Calculated properties

dissociation of adsorbed CH₃C(CH)CHC(C)CH₂ into adsorbed CH₃C(C)CHC(C)CH₂ and H on Ru(101̄5) by harmonic transition-state theory on r²SCAN+rVV10//rev-vdW-DF2 (remark: the same calculation in rev-vdW-DF2 missed its lab check on barriers) → log10 of the forward rate constant in s⁻¹ (200 °C) 7.7, log10 of the forward rate constant in s⁻¹ (300 °C) 8.7, log10 of the forward rate constant in s⁻¹ (400 °C) 9.4, log10 of the backward rate constant in s⁻¹ (300 °C, per site at unit coverages) -2.1
the reaction CH2C(O)CHC(CH)O* → CH2C(O)CHC(C)O* + H* on Mo(321) by harmonic transition-state theory on r²SCAN+rVV10//rev-vdW-DF2 (remark: the same calculation in rev-vdW-DF2 missed its lab check on barriers) → log10 of the forward rate constant in s⁻¹ (200 °C) 10.8, log10 of the forward rate constant in s⁻¹ (300 °C) 11.2, log10 of the forward rate constant in s⁻¹ (400 °C) 11.5, log10 of the backward rate constant in s⁻¹ (300 °C, per site at unit coverages) 4.4
reaction Ir(MeCp)(cod)* → Ir(cyclo[C(CH2)CHCHCHCH])(cod)* + H* on Ir(211), cod: 1,5-cyclooctadiene by harmonic transition-state theory on rev-vdW-DF2 (remark: this method missed its lab check on barriers) → log10 of the forward rate constant in s⁻¹ (200 °C) 8.8, log10 of the forward rate constant in s⁻¹ (300 °C) 9.5, log10 of the forward rate constant in s⁻¹ (400 °C) 10.0, log10 of the backward rate constant in s⁻¹ (300 °C, per site at unit coverages) 0.1, log10 of the reaction probability per collision from the gas (300 °C) 0.0
cyclo[CH(O)CH₂CH₂CHCHCH₂CH₂CH]_ad + O_ad → cyclo[C(O)CH₂CH₂CHCHCH₂CH₂CH]_ad + OH_ad on the (111) surface of Cu by harmonic transition-state theory on RPBE//rev-vdW-DF2 → log10 of the forward rate constant in s⁻¹ (200 °C, per site at unit coverages) 3.4, log10 of the forward rate constant in s⁻¹ (300 °C, per site at unit coverages) 5.2, log10 of the forward rate constant in s⁻¹ (400 °C, per site at unit coverages) 6.4, log10 of the backward rate constant in s⁻¹ (300 °C, per site at unit coverages) -0.9
dissociation step *RhH(CO) → *RhH + *CO on the (111) facet of Rh by harmonic transition-state theory on rev-vdW-DF2 (remark: this method missed its lab check on barriers) → log10 of the forward rate constant in s⁻¹ (200 °C) 10.5, log10 of the forward rate constant in s⁻¹ (300 °C) 11.0, log10 of the forward rate constant in s⁻¹ (400 °C) 11.3, log10 of the backward rate constant in s⁻¹ (300 °C, per site at unit coverages) 11.4
dissociation of adsorbed CH₂NHCHC into adsorbed CHNHCHC and H on Ni(111) by harmonic transition-state theory on optB88-vdW//rev-vdW-DF2 (remark: the same calculation in rev-vdW-DF2 missed its lab check on barriers) → log10 of the forward rate constant in s⁻¹ (200 °C) 8.7, log10 of the forward rate constant in s⁻¹ (300 °C) 9.4, log10 of the forward rate constant in s⁻¹ (400 °C) 10.0, log10 of the backward rate constant in s⁻¹ (300 °C, per site at unit coverages) 7.4